Formula, Symmetry, System, Functional, Average nearest-neighbor outward relaxation at the defect site [Å], Largest displacement magnitude among host-lattice atoms [Å]
AuSn3Te4, "R3m, no. 160", "neutral tellurium-on-tin antisite (site 1 of 3), supercell size: 32 atoms", r2SCAN meta-GGA, 0.016, 0.184
ordered In0.25Ga0.75P0.875As0.125, "Cm, no. 8", "neutral gallium vacancy (site 2 of 4), supercell size: 32 atoms", r2SCAN meta-GGA, -0.148, 0.592
VNi2Si3, P-4m2, "neutral Si vacancy (site 3 of 3), 24-atom cell", DFT (PBEsol), 0.062, 0.118
La2Pd5Zn2, P4/mmm, "neutral La vacancy (16-fold site), 36-atom cell", r2SCAN meta-GGA, -0.017, 0.082